* Mo2Ta3 (R-3m), Ti_Ta center (next to 7 Mo and 7 Ta), 1 in every 21 substituted: DFT (PBEsol) substitutional energy 0.15 eV
* TaRuCu2Pt2 (Imm2): DFT (PBEsol) mean interatomic distance between platinum and its 6 nearest neighbouring atoms 2.519 angstrom
* Zn2MgBa (R-3m): hybrid DFT (HSE06) elastic tensor component C33 49.04 GPa, elastic tensor component C44 3.08 GPa, Poisson's ratio (Voigt–Reuss–Hill average) 0.344
* AuLaO (101) (P4/nmm), 14.1 Å thick film: DFT (r2SCAN) calculated minimum direct band gap 1.075 eV
* Hf2TaSe4Te2 (P3m1), neutral Se vacancy (site 2 of 4), 36-atom cell, from the pure elements: HSE06+D3(BJ) (remark: doubtful: it includes the strain energy of another functional's geometry) E_form 4.64 eV
* Sn3InAg12 (P4/mmm), v_Ag^0 center (site 4 of 5), 32-atom supercell, referenced to the pure elements: MS-PBEl (remark: doubtful: it includes the strain energy of another functional's geometry) E_form 0.58 eV
* MoP2 (Cmc21), Ag substituting for Mo, 12.5% Ag: DFT (r2SCAN) unit cell dimension a 3.180 angstrom, length of lattice vector b 11.31 angstrom, length of lattice vector c 5.048 angstrom, avg. dopant–NN distance (7 neighbors) 2.621 angstrom, relative variation of the volume per atom 2.512 %
* Al6Ni2CoRu3 (I4/mmm), Co_Ru^0 center (site 2 of 2), 24-atom supercell, referenced to the pure elements: SCAN+rVV10 (remark: doubtful: it includes the strain energy of another functional's geometry) E_form 0.81 eV
* Ti3TaSi2Ge2 (Pmm2), Ta_Ge^0 center (site 1 of 2), 32-atom supercell, referenced to the pure elements: vdW-DF2 (remark: doubtful: it includes the strain energy of another functional's geometry) E_form 0.74 eV
* Nb2Cs5S4Br9 (Immm), Nb_Br^0 center (site 1 of 3), 40-atom supercell, referenced to the pure elements: DFT (r2SCAN) E_form 9.10 eV
* SnZnPb2Se2Te2 (P-1): DFT (r2SCAN) average DOS within approximately ±0.4 eV of the Fermi level 0.129 states/eV per atom
* Hf8C2N3 (C2/m), neutral N vacancy (site 1 of 2), 26-atom cell: r2SCAN+SOC average DOS within approximately ±0.4 eV of the Fermi level 0.464 states/eV per atom
* Ni4Sc3Ge2Si2 (Immm), Si_Ge^0 center, 33-atom supercell, referenced to the pure elements: r2SCAN+rVV10 E_form -0.01 eV
* TlBaAs (11-20) (P3m1), 4.6 Å thick film: DFT (r2SCAN) mean nearest-neighbor separation 3.109 angstrom, film thickness measured between the outermost atomic centers 4.227 angstrom, min. internuclear distance 2.915 angstrom
* Cu6Pd (P4/mmm): BLYP average DOS within approximately ±0.4 eV of the Fermi level 0.284 states/eV per atom
* SnY5Te4 (I4/m), v_Y^0 center (next to 2 Sn and 4 Te), cell size N_atoms = 30: r2SCAN+SOC average DOS within approximately ±0.4 eV of the Fermi level 0.385 states/eV per atom